DFT results

We ran hybrid DFT (HSE06) on Hg2ZnTe3 (Immm) (on the lattice of Cd2ZnTe3) and found that its theoretical band-gap energy is 0.0 eV.
We ran r²SCAN-L on rhombohedral BaNiC2O6 (R-3m) (remark: not the ground state) and found that its theoretical band-gap energy is 1.7 eV.
When rhombohedral LiScO2 (R-3m) is calculated with CAM-B3LYP, the theoretical band-gap energy is 8.5 eV.
When AuBSe2 (I-42d) is calculated with hybrid DFT (HSE06), the theoretical band-gap energy is 1.6 eV.